Calculated properties

According to r²SCAN, the (010) surface plane of monoclinic Sc$_2$Ge$_2$Se$_5$ [Cm] (5.5 Å slab) has an ionization energy of 5.33 eV.
In experiments on Bi2O2Se (I4/mmm), the ionisation energy is 5.1 eV (n-type, valence band level). At the HISS+SOC level, the (100) surface plane of monoclinic Bi$_2$O$_2$Se [C2/c] (16.5 Å slab) shows an ionization energy of 5.18 eV.
According to r2SCAN+D4, the (010) surface plane of monoclinic HgBa$_2$O$_2$Br$_2$ [C2/m] (8.5 Å slab) has an ionization energy of 5.42 eV.
At the r²SCAN level, the (100) surface plane of tetragonal Cu$_2$AgPSe$_4$ [I$\bar{4}$2m] (8.6 Å slab) shows an ionization energy of 5.34 eV.
According to sX-LDA, the (110) surface of Fr3FeF6 [Fm-3m] (10.1 Å film) has an ionization energy of 8.52 eV.
At the rVV10 level, a two-dimensional structure of monoclinic Ga$_2$In$_4$Te$_3$Se$_3$ [Cm] (number of layers: 1) (remark: doubtful) shows an ionization energy of 5.39 eV.
According to r²SCAN, the (100) surface of Zn5S4Te [I-4] (4.3 Å film) has an ionization energy of 5.99 eV.
At the LDA level, a sheet of VPO5 shows an ionization energy of 7.99 eV.
At the PBEsol level, the (001) surface plane of orthorhombic InBiO$_3$ [Pnma] (11.2 Å slab) shows an ionization energy of 5.08 eV.
According to r²SCAN, the (100) surface plane of tetragonal MgBa$_2$S$_2$I$_2$ [I4/mmm] (5.0 Å slab) has an ionization energy of 5.80 eV.
In experiments on GaSb (F-43m), the ionisation energy is 4.91 eV. At the r²SCAN level, the (001) surface of GaSb [P42/mnm] (4.3 Å film) shows an ionization energy of 5.43 eV.
At the r2SCAN+rVV10 level, the (010) surface plane of monoclinic Ni$_3$TlO$_6$ [C2/m] (16.9 Å slab) shows an ionization energy of 5.78 eV.
At the rVV10 level, the (100) surface plane of tetragonal ZnCd$_2$SeTe$_2$ [I$\bar{4}$m2] (4.4 Å slab) shows an ionization energy of 5.40 eV.
According to HSEsol, the (11$\bar{2}$0) surface plane of trigonal ordered Mg$_{0.25}$Zn$_{0.75}$S$_{0.25}$Se$_{0.75}$ [P3m1] (4.0 Å slab) has an ionization energy of 6.92 eV.
At the SOGGA level, the (010) surface plane of monoclinic NbAlO$_4$ [C2/c] (5.0 Å slab) shows an ionization energy of 6.72 eV.
At the HISS level, the (11$\bar{2}$0) surface plane of rhombohedral ordered Mg$_{0.25}$Hg$_{0.5}$Zn$_{0.25}$S [R3m] (4.0 Å slab) shows an ionization energy of 6.88 eV.
According to r2SCAN+rVV10, the (100) surface plane of monoclinic Hg$_2$SnCs$_2$Te$_4$ [C2/m] (8.1 Å slab) has an ionization energy of 4.51 eV.
At the r²SCAN level, the (001) surface plane of monoclinic Gd$_2$SCl$_4$ [C2/c] (6.8 Å slab) shows an ionization energy of 5.83 eV.
According to r²SCAN, the (10$\bar{1}$0) surface plane of rhombohedral CuCs$_5$Sb$_2$ [R$\bar{3}$m] (9.2 Å slab) has an ionization energy of 1.60 eV.
At the rVV10 level, a sheet of Hf3S4Se2 [P31m] (1 layer) shows an ionization energy of 6.14 eV.
According to r²SCAN, the (100) surface of SrTe3 [P-421m] (15.5 Å film) has an ionization energy of 5.29 eV.
At the HSEsol level, the (110) surface of Sb2OS2 [Cmc21] (11.1 Å film) shows an ionization energy of 6.10 eV.
According to SCAN+rVV10, the (11$\bar{2}$0) surface plane of rhombohedral SrLi$_2$Na$_2$P$_2$ [R$\bar{3}$m] (4.4 Å slab) has an ionization energy of 2.99 eV.
At the PBEsol level, the (100) surface of Cs2TiBr5I [I4mm] (15.3 Å film) shows an ionization energy of 5.99 eV.